When the (11-20) surface of GdRbO2 (R-3m) (5.3 Å thin film) is calculated with PBEsol+SOC, the magnetic moment is 1.74 μ_B/atom.
When the (010) surface of MnB4 (Pnnm) (16.0 Å film) is calculated with r²SCAN (remark: doubtful), the magnetic moment is 0.19 μ_B/atom.
When NiFeSe4 (C2/m) is calculated with rMS-RPBEl, the magnetic moment is 0.22 μ_B/atom.
When Zn2Au2PdNi3 (Fmmm) is calculated with WC, the magnetic moment is 0.12 μ_B/atom.
We ran r²SCAN+rVV10 on the (001) surface of copper(II) hexafluorozirconate (C2/m) (12.4 Å thin film) and found that its magnetic moment is 0.12 μ_B/atom.
We ran GGA-PBEsol on Pd4PtFe5 (P4/mmm) and found that its magnetic moment is 1.63 μ_B/atom.
When RhCoLa2O6 (R-3) is calculated with HSE, the magnetic moment is 0.40 μ_B/atom.
When the (100) surface of CoAg2Al2 (I4mm) (11.8 Å film) is calculated with r²SCAN, the magnetic moment is 0.22 μ_B/atom.
We ran r²SCAN on a (100) film of VRh8 (about 8 Å thick ({110} on the underlying cubic axes), with Co for the outermost Rh) (remark: doubtful) and found that its magnetic moment is 0.84 μ_B/atom.
We ran rVV10 on Co2TiSe3 (P21/m) and found that its magnetic moment is 0.35 μ_B/atom.
We ran r²SCAN on the (10-10) surface of LiPrGe (P-62m) (6.2 Å film) (remark: doubtful: the cell isn't fully relaxed) and found that its magnetic moment is 0.68 μ_B/atom.
We ran BLYP on the (001) surface of Ni4Co (I4/m) (3.5 Å thin film) and found that its magnetic moment is 0.88 μ_B/atom.